Crystal, Space group, Functional, Remark, Mean Fermi velocity [10⁵ m/s]
niobium monophosphide, P63/mmc, r2SCAN, doubtful, 3.126